DFT results

r2SCAN gives Y3Mg4Cu2 [C2/m] a free-carrier plasma frequency of 3.33 eV, a root-mean-square Fermi velocity of 4.06 ×10⁵ m/s, a ρ0λ product of 19.8 ×10⁻¹⁶ Ω m², a minimum unscreened plasma frequency of 2.89 eV, a maximum plasma frequency of 3.85 eV and a ρλ along the most favorable axis of 14.9 ×10⁻¹⁶ Ω m².
r2SCAN predicts that Ti2Sn [I4/mmm] has a free-carrier plasma frequency of 2.35 eV, a root-mean-square Fermi velocity of 2.28 ×10⁵ m/s, a ρ0λ product of 23.0 ×10⁻¹⁶ Ω m², a minimum unscreened plasma frequency of 2.28 eV, a maximum plasma frequency of 2.48 eV and a ρλ along the most favorable axis of 20.6 ×10⁻¹⁶ Ω m².
r2SCAN predicts that La3RhGa [C2/m] has a free-carrier plasma frequency of 2.57 eV, a root-mean-square Fermi velocity of 3.13 ×10⁵ m/s, a ρ0λ product of 24.9 ×10⁻¹⁶ Ω m², a minimum unscreened plasma frequency of 2.43 eV, a maximum plasma frequency of 2.81 eV and a ρλ along the most favorable axis of 21.5 ×10⁻¹⁶ Ω m².
r2SCAN predicts that CaY3Al2 [Pmma] has a free-carrier plasma frequency of 1.95 eV, a root-mean-square Fermi velocity of 2.44 ×10⁵ m/s, a ρ0λ product of 34.1 ×10⁻¹⁶ Ω m², a minimum unscreened plasma frequency of 0.80 eV, a maximum plasma frequency of 2.83 eV and a ρλ along the most favorable axis of 16.6 ×10⁻¹⁶ Ω m².
r2SCAN gives Mg17CuAl11 [Cm] a free-carrier plasma frequency of 4.14 eV, a root-mean-square Fermi velocity of 6.36 ×10⁵ m/s, a ρ0λ product of 19.6 ×10⁻¹⁶ Ω m², a minimum unscreened plasma frequency of 4.08 eV, a maximum plasma frequency of 4.24 eV and a ρλ along the most favorable axis of 18.9 ×10⁻¹⁶ Ω m².
r2SCAN gives YFeSi [Pnma] a free-carrier plasma frequency of 1.51 eV, a root-mean-square Fermi velocity of 2.00 ×10⁵ m/s, a ρ0λ product of 46.0 ×10⁻¹⁶ Ω m², a minimum unscreened plasma frequency of 1.14 eV, a maximum plasma frequency of 1.96 eV and a ρλ along the most favorable axis of 29.8 ×10⁻¹⁶ Ω m².
r²SCAN+rVV10 predicts that TmTe3 [Cmcm] has a free-carrier plasma frequency of 6.10 eV, a root-mean-square Fermi velocity of 14.9 ×10⁵ m/s, a ρ0λ product of 20.3 ×10⁻¹⁶ Ω m², a minimum unscreened plasma frequency of 0.59 eV, a maximum plasma frequency of 7.62 eV and a ρλ along the most favorable axis of 13.1 ×10⁻¹⁶ Ω m².
r2SCAN predicts that SrIr [P6_3/mmc] has a free-carrier plasma frequency of 5.38 eV, a root-mean-square Fermi velocity of 10.7 ×10⁵ m/s, a ρ0λ product of 19.1 ×10⁻¹⁶ Ω m², a minimum unscreened plasma frequency of 1.61 eV, a maximum plasma frequency of 9.03 eV and a ρλ along the most favorable axis of 7.05 ×10⁻¹⁶ Ω m².
r2SCAN predicts that Y2AgGe2 [P4/mbm] has a free-carrier plasma frequency of 3.65 eV, a root-mean-square Fermi velocity of 4.78 ×10⁵ m/s, a ρ0λ product of 19.2 ×10⁻¹⁶ Ω m², a minimum unscreened plasma frequency of 3.35 eV, a maximum plasma frequency of 3.80 eV and a ρλ along the most favorable axis of 19.2 ×10⁻¹⁶ Ω m².
r2SCAN gives LaAg3Al [I4mm] a free-carrier plasma frequency of 4.87 eV, a root-mean-square Fermi velocity of 5.41 ×10⁵ m/s, a ρ0λ product of 12.1 ×10⁻¹⁶ Ω m², a minimum unscreened plasma frequency of 4.87 eV, a maximum plasma frequency of 4.88 eV and a ρλ along the most favorable axis of 11.2 ×10⁻¹⁶ Ω m².
r2SCAN predicts that La3Pd3Cu [C2/m] has a free-carrier plasma frequency of 3.08 eV, a root-mean-square Fermi velocity of 3.40 ×10⁵ m/s, a ρ0λ product of 19.0 ×10⁻¹⁶ Ω m², a minimum unscreened plasma frequency of 2.65 eV, a maximum plasma frequency of 3.32 eV and a ρλ along the most favorable axis of 16.8 ×10⁻¹⁶ Ω m².
r2SCAN predicts that La3Ga2Si4 [C2/m] has a free-carrier plasma frequency of 3.84 eV, a root-mean-square Fermi velocity of 5.20 ×10⁵ m/s, a ρ0λ product of 19.2 ×10⁻¹⁶ Ω m², a minimum unscreened plasma frequency of 3.17 eV, a maximum plasma frequency of 4.34 eV and a ρλ along the most favorable axis of 16.1 ×10⁻¹⁶ Ω m².
r2SCAN predicts that Ni3Sn-type MoRh3 has a free-carrier plasma frequency of 4.93 eV, a root-mean-square Fermi velocity of 3.99 ×10⁵ m/s, a ρ0λ product of 8.97 ×10⁻¹⁶ Ω m², a minimum unscreened plasma frequency of 4.84 eV, a maximum plasma frequency of 5.10 eV and a ρλ along the most favorable axis of 7.73 ×10⁻¹⁶ Ω m².
r2SCAN gives Zr2TiNiPd3As4 [Pm] a free-carrier plasma frequency of 0.83 eV, a root-mean-square Fermi velocity of 1.86 ×10⁵ m/s, a ρ0λ product of 143 ×10⁻¹⁶ Ω m², a minimum unscreened plasma frequency of 0.52 eV, a maximum plasma frequency of 1.05 eV and a ρλ along the most favorable axis of 85.5 ×10⁻¹⁶ Ω m².
r2SCAN gives VNi2Cu [P4/mmm] a free-carrier plasma frequency of 5.16 eV, a root-mean-square Fermi velocity of 3.48 ×10⁵ m/s, a ρ0λ product of 7.10 ×10⁻¹⁶ Ω m², a minimum unscreened plasma frequency of 4.83 eV, a maximum plasma frequency of 5.31 eV and a ρλ along the most favorable axis of 6.45 ×10⁻¹⁶ Ω m².
r2SCAN gives Cr4RhIr7 [P-1] a free-carrier plasma frequency of 3.56 eV, a root-mean-square Fermi velocity of 2.94 ×10⁵ m/s, a ρ0λ product of 12.6 ×10⁻¹⁶ Ω m², a minimum unscreened plasma frequency of 2.99 eV, a maximum plasma frequency of 4.07 eV and a ρλ along the most favorable axis of 10.5 ×10⁻¹⁶ Ω m².
r2SCAN gives YZr2Zn6 [P6/mmm] a free-carrier plasma frequency of 4.05 eV, a root-mean-square Fermi velocity of 4.96 ×10⁵ m/s, a ρ0λ product of 15.2 ×10⁻¹⁶ Ω m², a minimum unscreened plasma frequency of 3.59 eV, a maximum plasma frequency of 4.83 eV and a ρλ along the most favorable axis of 10.6 ×10⁻¹⁶ Ω m².
r2SCAN predicts that La2PtZnIn [P2_1/m] has a free-carrier plasma frequency of 2.37 eV, a root-mean-square Fermi velocity of 3.11 ×10⁵ m/s, a ρ0λ product of 29.6 ×10⁻¹⁶ Ω m², a minimum unscreened plasma frequency of 1.98 eV, a maximum plasma frequency of 2.84 eV and a ρλ along the most favorable axis of 22.3 ×10⁻¹⁶ Ω m².
r2SCAN gives Hf3Ga [Cmcm] a free-carrier plasma frequency of 3.90 eV, a root-mean-square Fermi velocity of 3.51 ×10⁵ m/s, a ρ0λ product of 12.1 ×10⁻¹⁶ Ω m², a minimum unscreened plasma frequency of 2.44 eV, a maximum plasma frequency of 5.42 eV and a ρλ along the most favorable axis of 6.82 ×10⁻¹⁶ Ω m².
r2SCAN gives Ag2Zn [C2/c] a free-carrier plasma frequency of 8.07 eV, a root-mean-square Fermi velocity of 12.8 ×10⁵ m/s, a ρ0λ product of 10.2 ×10⁻¹⁶ Ω m², a minimum unscreened plasma frequency of 7.67 eV, a maximum plasma frequency of 8.68 eV and a ρλ along the most favorable axis of 9.23 ×10⁻¹⁶ Ω m².
r2SCAN predicts that MgZr2Rh2 [P4/mbm] has a free-carrier plasma frequency of 3.46 eV, a root-mean-square Fermi velocity of 3.25 ×10⁵ m/s, a ρ0λ product of 14.5 ×10⁻¹⁶ Ω m², a minimum unscreened plasma frequency of 2.80 eV, a maximum plasma frequency of 3.75 eV and a ρλ along the most favorable axis of 12.8 ×10⁻¹⁶ Ω m².
r2SCAN gives Sc8CP3Se3 [R-3m] a free-carrier plasma frequency of 2.90 eV, a root-mean-square Fermi velocity of 3.32 ×10⁵ m/s, a ρ0λ product of 21.5 ×10⁻¹⁶ Ω m², a minimum unscreened plasma frequency of 2.18 eV, a maximum plasma frequency of 3.21 eV and a ρλ along the most favorable axis of 17.9 ×10⁻¹⁶ Ω m².
r2SCAN predicts that Mg4Co [Ibam] has a free-carrier plasma frequency of 4.70 eV, a root-mean-square Fermi velocity of 6.91 ×10⁵ m/s, a ρ0λ product of 17.9 ×10⁻¹⁶ Ω m², a minimum unscreened plasma frequency of 4.33 eV, a maximum plasma frequency of 5.11 eV and a ρλ along the most favorable axis of 14.9 ×10⁻¹⁶ Ω m².
r2SCAN gives HfPd6Au [P4/mmm] a free-carrier plasma frequency of 4.54 eV, a root-mean-square Fermi velocity of 4.52 ×10⁵ m/s, a ρ0λ product of 12.8 ×10⁻¹⁶ Ω m², a minimum unscreened plasma frequency of 4.26 eV, a maximum plasma frequency of 4.68 eV and a ρλ along the most favorable axis of 12.1 ×10⁻¹⁶ Ω m².
r2SCAN predicts that ZrRh5Al4 [P4/mmm] has a free-carrier plasma frequency of 4.41 eV, a root-mean-square Fermi velocity of 6.13 ×10⁵ m/s, a ρ0λ product of 18.0 ×10⁻¹⁶ Ω m², a minimum unscreened plasma frequency of 4.14 eV, a maximum plasma frequency of 4.54 eV and a ρλ along the most favorable axis of 16.3 ×10⁻¹⁶ Ω m².
r²SCAN+rVV10 gives K3Ag2SnCl9 [P-3m1] a free-carrier plasma frequency of 0.29 eV, a root-mean-square Fermi velocity of 2.03 ×10⁵ m/s, a minimum unscreened plasma frequency of 0.25 eV and a maximum plasma frequency of 0.31 eV.
r²SCAN+rVV10 predicts that Ca6RhPt [Amm2] has a free-carrier plasma frequency of 2.75 eV, a root-mean-square Fermi velocity of 3.95 ×10⁵ m/s, a ρ0λ product of 26.9 ×10⁻¹⁶ Ω m², a minimum unscreened plasma frequency of 2.42 eV, a maximum plasma frequency of 2.96 eV and a ρλ along the most favorable axis of 23.6 ×10⁻¹⁶ Ω m².
r2SCAN predicts that HfCoRhSn [F-43m] has a free-carrier plasma frequency of 2.23 eV, a root-mean-square Fermi velocity of 4.52 ×10⁵ m/s, a ρ0λ product of 45.0 ×10⁻¹⁶ Ω m² and a current spin polarization of 100 %.
r2SCAN gives CaAgSn3 [Cm] a free-carrier plasma frequency of 5.04 eV, a root-mean-square Fermi velocity of 10.2 ×10⁵ m/s, a ρ0λ product of 20.7 ×10⁻¹⁶ Ω m², a minimum unscreened plasma frequency of 2.07 eV, a maximum plasma frequency of 7.32 eV and a ρλ along the most favorable axis of 10.6 ×10⁻¹⁶ Ω m².
r2SCAN predicts that Ti2W3As4 [Cm] has a free-carrier plasma frequency of 1.86 eV, a root-mean-square Fermi velocity of 2.66 ×10⁵ m/s, a ρ0λ product of 40.0 ×10⁻¹⁶ Ω m², a minimum unscreened plasma frequency of 1.74 eV, a maximum plasma frequency of 1.93 eV and a ρλ along the most favorable axis of 37.6 ×10⁻¹⁶ Ω m².
r2SCAN predicts that La12Ni6In [Im-3] has a free-carrier plasma frequency of 2.11 eV, a root-mean-square Fermi velocity of 2.22 ×10⁵ m/s and a ρ0λ product of 26.5 ×10⁻¹⁶ Ω m².
r²SCAN+rVV10 predicts that Ba12PdPt5 [C2/m] has a free-carrier plasma frequency of 2.31 eV, a root-mean-square Fermi velocity of 4.43 ×10⁵ m/s, a ρ0λ product of 41.9 ×10⁻¹⁶ Ω m², a minimum unscreened plasma frequency of 2.28 eV, a maximum plasma frequency of 2.34 eV and a ρλ along the most favorable axis of 39.1 ×10⁻¹⁶ Ω m².